Calculations on the reaction Si-CH3 + H2O → Si-OH + CH4 of one molecule with one Si-CH3 bond in amorphous organosilicate dielectric (SiCOH) containing one -CH3 group per silicon atom (simulated as Si$_{22}$C$_{22}$O$_{33}$H$_{66}$) (attack at the Si of one SiO3C1 unit, 1.83 Å bond picked for low final-state energy, leaving C attached to 3 H and 1 Si at 108°, 111° and 113° to this bond) with rev-vdW-DF2 on r2SCAN+rVV10 geometries (remark: not checked against measurements; the glass is a bond-switching model) yield an energy of the molecule beside the bond before it reacts (relative to the free gas and the empty glass) of 0.01 eV.
Calculations on bis(ethylcyclopentadienyl)ruthenium adsorbed on a full inhibitor layer of butanethiol (bound by BuSH → C4H9S* + ½ H2; 5.6 per nm²), less one molecule per cell, on bare TiN(100) (1.78 nm² cell) with optB88-vdW//r2SCAN+rVV10 (remark: not checked against measurements; the reference layer relaxed to a lower form) yield a molecular adsorption energy (negative if bound) of -0.84 eV.